Compound & Space group & Case & Method & Remark & Result \\
\hline
Nb2V3Ru & #65 & - & AM05 & - & density of states within about 0.4 eV of the Fermi energy 0.988 states/eV per atom \\
In2Ga2N3As & R3m & neutral N vacancy (next to 1 Ga), 32-atom cell & r2SCAN+rVV10 & - & density of states within about 0.4 eV of the Fermi energy 0.119 states/eV per atom \\
Hf3PtS4Te4 & #10 & - & r2SCAN+SOC & - & density of states within about 0.4 eV of the Fermi energy 0.265 states/eV per atom \\
Ir3PtNi4Si8 & #6 & neutral missing Ir atom (v_Ir) (next to 4 Ir and 6 Si), 32-atom cell & HSE12 & - & density of states within about 0.4 eV of the Fermi energy 0.185 states/eV per atom \\
Ti4GeN2 & Cmcm & Pb substituting for Ti (14-fold site), 1 in 24 & DFT-PBEsol & - & density of states within about 0.4 eV of the Fermi energy 0.507 states/eV per atom \\
SnSeTe & #62 & - & hybrid DFT (HSE06) & - & density of states within about 0.4 eV of the Fermi energy 0.176 states/eV per atom \\
Hf2Nb2CN2 & #5 & B at the C position (B_C), 1 in 5 & DFT (r2SCAN) & - & density of states within about 0.4 eV of the Fermi energy 0.417 states/eV per atom \\
VPdAu & #15 & - & DFT-PBEsol & - & density of states within about 0.4 eV of the Fermi energy 0.796 states/eV per atom \\
Y2CoAl & #123 & Sn at the Al position (Sn_Al), 1 in 8 & DFT (r2SCAN) & - & density of states within about 0.4 eV of the Fermi energy 0.448 states/eV per atom; electron spin polarization in an energy window around EF 17.54 %; total spin magnetic moment of the cell 7.195 Bohr magnetons; largest atomic spin magnetic moment 1.612 Bohr magnetons \\
K3Sb2 & #15 & Sr at the K position (Sr_K) (14-fold site), 1 in 18 & r2SCAN+SOC & doubtful: the average over energy may be far from the value at the Fermi level itself, and can even change the other way & density of states within about 0.4 eV of the Fermi energy 0.594 states/eV per atom \\
Mg3RhAg & #15 & In at the Mg position (In_Mg) (next to 2 Ag, 9 Mg and 3 Rh), 1 in 18 & DFT-PBEsol & - & density of states within about 0.4 eV of the Fermi energy 0.387 states/eV per atom \\
Zr5CoSb3 & P63/mcm & Ti substituting for Zr (17-fold site), 1 in 20 & DFT-PBEsol & - & density of states within about 0.4 eV of the Fermi energy 0.716 states/eV per atom \\
Ca2Zn3Ga4Sn & #21 & In at the Zn position (In_Zn) (8-fold site), 1 in 9 & hybrid DFT (HSE06) & - & density of states within about 0.4 eV of the Fermi energy 0.207 states/eV per atom \\
Cu7Sn & #225 & Bi at the Sn position (Bi_Sn), 1 in 4 & hybrid DFT (HSE06) & - & density of states within about 0.4 eV of the Fermi energy 0.232 states/eV per atom \\
YNiCuSi2 & #119 & neutral missing Si atom (v_Si), 25-atom cell & r2SCAN+rVV10 & - & density of states within about 0.4 eV of the Fermi energy 0.457 states/eV per atom \\
ZrMoSi4C6 & #25 & Sc at the Zr position (Sc_Zr), 1 in 4 & DFT-PBEsol & - & density of states within about 0.4 eV of the Fermi energy 0.204 states/eV per atom \\